Simulation summary

Formula	Space group	Functional	Result
EuV2O6	C2/m	r²SCAN	magnetisation 0.62 T; spin polarisation at Fermi level 100 %
trigonal PaInRbCl₆	P3̄1c	r²SCAN+rVV10	magnetisation 0.038 T
tetragonal Pd₅Ni	P4/mmm	r²SCAN	magnetisation 0.37 T; spin polarisation at Fermi level -67 %
cubic Ni₄MnMg	F4̄3m	r²SCAN	magnetisation 0.95 T; spin polarisation at Fermi level -56 %
rhombohedral EuSr₂SbO₆	R3̄	r²SCAN	magnetisation 0.48 T
trigonal CrMn₂O₆	P3̄1m	r²SCAN+U	magnetisation 0.28 T; spin polarisation at Fermi level 100 %
hexagonal Ga₃Hf₅	P6₃/mcm	r²SCAN	magnetisation 0.059 T; spin polarisation at Fermi level 0.0 %
triclinic Yb₂PtB₂O₆	P1̄	r²SCAN	magnetisation 0.17 T; spin polarisation at Fermi level -100 %
orthorhombic AlPt₄Ni	Cmmm	r²SCAN	magnetisation 0.18 T; spin polarisation at Fermi level -22 %
CaNiIr2Al4	R-3m	r²SCAN	magnetisation 0.055 T; spin polarisation at Fermi level 23 %
monoclinic Mn₃OF₈	Cc	r²SCAN+U	magnetisation 0.90 T
orthorhombic Ta₂Co₃Se₈	Pbam	r²SCAN	magnetisation 0.12 T; spin polarisation at Fermi level -100 %
tetragonal PuPbAgCl₆	P4₂nm	r²SCAN+U	magnetisation 0.21 T
V2RhIr3	Cmmm	r²SCAN	magnetisation 0.12 T; spin polarisation at Fermi level 34 %
tetragonal Ni₂FeTa	P4/mmm	r²SCAN	magnetisation 0.22 T; spin polarisation at Fermi level -92 %
cubic Co₄WTi	F4̄3m	r²SCAN	magnetisation 1.06 T; spin polarisation at Fermi level -23 %